Computed values

## elementary step CH3CCHC(CH3)O* → CH3CCHCCH3* + O* at the Co/Si-terminated (110) surface of CoSi2
RPBE//rev-vdW-DF2 results
remark: not checked against measurements
energy change of the surface reaction, each species adsorbed on its own: -1.53 eV

## BN in F-43m, Be on B's site next to C on N's site, charge 0, atom: B with 1 C at 1.55 Å and 3 N at 1.55 to 1.61 Å, 1.5 Å from the defect
r2SCAN ΔSCF results
remark: such values missed their lab check, which had only other elements
B 1s core-level shift relative to the perfect crystal: -0.84 eV
initial-state component of the boron 1s XPS chemical shift, referenced to the defect-free host: -0.64 eV
screening contribution to the B 1s binding-energy shift with respect to the pristine crystal: -0.20 eV

## W in Im-3m, free-standing 1.12 nm thick (110) film, 5 atomic layers, with 7 N atoms/nm² adsorbed in an ordered layer on the top face, 300 K, current along [001]
r2SCAN results
remark: not checked against measurements
G_ball/W (ΔEF = -0.2 eV): 12.1 G₀/nm
G_ball/W (ΔEF = -0.1 eV): 12.3 G₀/nm
G_ball/W (ΔEF = +0.1 eV): 10.9 G₀/nm
G_ball/W (ΔEF = +0.2 eV): 10.5 G₀/nm

## tetragonal O3SrTi, silver on the titanium site, charge -3, atom: Sr with 12 O at 2.55 to 3.04 Å, 3.3 Å from the defect
r2SCAN ΔSCF results
remark: such values missed their lab check, which had only other elements
Sr 3d core-level shift relative to the perfect crystal: 0.13 eV
initial-state component of the strontium 3d XPS chemical shift, referenced to the defect-free host: 0.15 eV
screening contribution to the Sr 3d binding-energy shift with respect to the pristine crystal: -0.02 eV

## monoclinic O2Zr in No. 14, strontium on the zirconium site neighboring an oxygen monovacancy, charge -2, on the O site with 3 Zr at 2.05 to 2.16 Å, atom: Sr with 6 O at 2.30 to 2.56 Å, part of the defect
PBEsol ΔSCF on r2SCAN geometries results
remark: such values missed their lab check, which had only other elements
Sr 3d XPS chemical shift vs. Sr on the Zr site (q = -2): 0.16 eV

## quartz (O2Si) in No. 154, boron on the silicon site neighboring interstitial sodium, charge -1, spin 1/2, about C1 symmetry, nucleus: B with 4 O at 1.44 to 1.51 Å, part of the defect, 5.3 Å from the atom with the most spin
HSE06 results
remark: this charge is never the stable one
¹¹B nuclear quadrupole coupling eQV_zz/h: -0.72 MHz
quadrupolar asymmetry parameter ηQ: 0.57
atomic spin population (Voronoi partitioning): 0.000 electrons

## the aqueous reaction S(O)2(OH)(OOH) + Si2H6 → H2SO4 + SiH2(OH)(SiH3), undissociated molecules at 1 mol/L in pure water, no explicit solvent
ωB97M-V/C-PCM//B3LYP-D4 results
remark: checked against only a few measurements
Gibbs free energy change for the reaction at 25 °C: -424.9 kJ mol⁻¹

## interstitial Co in amorphous Na2Si2O5, defect charge +1, EF at mid-gap, mean over cells (lowest-energy site in each)
HSE06 on r2SCAN geometries results
remark: not checked against measurements; a learned potential made the glass
formation energy with μ_Co set to the energy of an isolated Co atom: -2.79 eV

## polar orthorhombic Hf0.5Zr0.5O2 (space group Pca2_1) with 6.25% of the cations replaced by Ca and 12.5% by Ta, unstressed, a single quasi-random Hf13Zr13Ta4Ca2O64 supercell, uniform P reversal in which polar and spacer layers trade places
r2SCAN+rVV10 results
remark: not checked against measurements
ΔEsw (switching barrier): 56.4 meV per formula unit
energy difference between the reversed and initial states at fixed dopant positions: 4.7 meV per formula unit
Psp (half the switching charge along c): 53.4 μC/cm2

## MgO, cobalt on the magnesium site, charge -1, spin 1, about Oh symmetry, nucleus: Co with 6 O at 2.21 Å, part of the defect and with the most spin
r2SCAN on HSE06 geometries results
atomic spin population (Voronoi partitioning): 1.884 electrons

## amorphous InGaZnO4 (cooled at 270 K/ps), Ga atom (bonded to 4 O; 3.21 Å from the defect) at an O vacancy with one H 3.6 Å away (charge -1; as H on metal; the missing O was bonded to 2 In and 1 Ga; the metals nearest to the vacant site are Zn at 1.5 Å, In at 1.9 Å, Zn at 2.1 Å, Zn at 2.6 Å and Ga at 3.0 Å)
r2SCAN results
remark: not checked against measurements; a learned potential made the glass; metals trap two of the electrons, and in HSE06 such forms are almost never as stable as charge +1; includes a lasting rearrangement of the glass; without the cell's charged background, about 0.2 eV higher per unit of positive charge; with the core hole its sign may differ
initial-state ΔBE(Ga 1s) vs. the Ga mean in the defect-free film: 0.10 eV
Ga 1s binding energy shift without final-state effects, relative to the same atom in the absence of the defect: -0.01 eV

## gas-phase ion-pair formation e⁻ + RuH(iPr-amd)(CO)2 → Ru(iPr-amd)(CO)2⁺ + H⁻ + e⁻, iPr-amd: N,N'-diisopropylacetamidinato
PBE0-D3(BJ)//ωB97X-D3(BJ) results
remark: not checked against measurements; a ground state's spin is unsure
0 K thermochemical threshold energy: 9.07 eV

## beta-Ga2O3 in C2/m, N on O's site next to a vacancy of Ga, on the Ga site with 4 O neighbours at a mean 1.84 Å and the O site with 3 Ga neighbours at a mean 1.87 Å, net spin 2 μB at charge 0 and 1 μB at charge -1
HSE06 + one-dimensional multiphonon theory results
remark: one charge is never the lowest (negative U); the host also self-traps holes; from an extrapolated curve; other routes probably dominate; such values missed their lab check badly, and real capture can be far faster
direct NMP hole capture cross section, 300 K, charge state -1: 9.9e-18 cm²
direct NMP hole capture cross section, 150 K, charge state -1: 2.8e-18 cm²
direct NMP hole capture cross section, 450 K, charge state -1: 3.8e-17 cm²
direct multiphonon hole capture coefficient at room temperature for the defect in charge state -1: 6e-11 cm³/s
local Arrhenius activation energy of the cross-section for capturing a hole at charge -1, near 300 K: 0.07 eV

## wurtzite InN in P63mc, Rh on In's site
HSE06 + a hydrogenic model with r2SCAN's band mass results
remark: an unsure finite-size correction; less sure for a partly filled d or f shell; this method missed its lab check
double donor level (+2/+1) above Ev: 0.66 eV
double donor level (+2/+1) below Ec: 0.02 eV
donor level (+1/0) above Ev: 0.68 eV
donor level (+1/0) below Ec: 0.00 eV

## stibnite (S3Sb2), interstitial titanium, under the most favourable growth conditions for the dopant, Δμ_Ti = -3.5 eV relative to the elemental phase
r2SCAN+rVV10 with HSE06 band edges results
remark: a lower state may be missing; the guest may have taken a host atom's site; not checked against measurements
formation energy at the VBM for charge state 0: 2.37 eV
formation energy at the VBM for charge state -2: 5.47 eV

## a rearranged form of bare C54-TiSi2(001), after adsorbing 3.8 I per nm², 1.57 nm² cell
RPBE//r2SCAN+rVV10 results
remark: a rebuilt layer, which a real surface needn't reach; r2SCAN+rVV10's magnetism here may be an artefact
work function: 4.82 eV
change in work function from the unmodified surface: 0.52 eV